First-principles data

crystal & space group & method & shear modulus (Hill average) [GPa] & Young's modulus (Hill average) [GPa] & elastic constant C11 [GPa] & elastic constant C12 [GPa] & elastic constant C13 [GPa] & elastic constant C33 [GPa] \\
\hline
tetragonal ordered Mg0.25Zn0.25Hg0.5S & I-42m, No. 121 & PET-OMAD-S (machine-learned potential) & 19.24 & 52.30 & 78.25 & 54.79 & 54.52 & 73.39 \\
hexagonal AlHf2 & P6_3/mmc, No. 194 & SevenNet-l3i5 (machine-learned potential) & 34.47 & 93.30 & 165.1 & 101.6 & 57.80 & 190.0 \\
Cd3Hg2Te5 & R3m & PET-MAD-S 1.6+D3(BJ) (machine-learned potential) & 9.99 & 27.69 & 58.25 & 33.63 & 29.11 & 64.02 \\
Ga4B2As3Sb3 & P3m1 & MACE-MPA-0 (machine-learned potential) & 23.22 & 61.71 & 80.30 & 40.62 & 45.32 & 133.3 \\
rhombohedral ordered Ga0.5In0.5S & R-3m, No. 166 & PBEsol & 19.89 & 53.73 & 98.98 & 43.60 & 43.01 & 84.27 \\
tetragonal ordered ZnSn0.5Si0.5P2 & I-4, No. 82 & MACE-MPA-0 (machine-learned potential) & 36.26 & 93.73 & 112.3 & 55.63 & 59.37 & 103.8 \\
Ga4B3As7 & R3m & PET-OMAD-S (machine-learned potential) & 49.61 & 124.4 & 148.5 & 47.44 & 44.95 & 189.0 \\
hexagonal ReMoSi & P-62m, No. 189 & PET-OMAD-S (machine-learned potential) & 80.11 & 218.4 & 371.0 & 231.5 & 208.6 & 359.5 \\